compound, symmetry, system, theory, density of states within about 0.4 eV of the Fermi energy [states/eV per atom]
hexagonal Ga9 Ni2 Sr1, "P6/mmm, #191", "substitutional Pb impurity at the Ga site (Pb_Ga) (2-fold site), 1 out of 18", HSE06, 0.303